formula; space group; system; method; result
KBa4Sb3O; I4/mcm; -; r2SCAN+rVV10; magnetic moment 0.00 μB per atom
zabuyelite (Li2CO3); C2/c; partner: Li(110); PET-OMAD, on a structure that it relaxed and DFT didn't; work of adhesion to Li(110) by a learned potential, on a structure that it relaxed and DFT didn't 0.32 J/m²